Computed values

Hg2Mn4SeTe5 (Cm)
functional: MACE-MPA-0 (machine-learned potential)
remark: without LO-TO splitting
top optical phonon: 201 cm⁻¹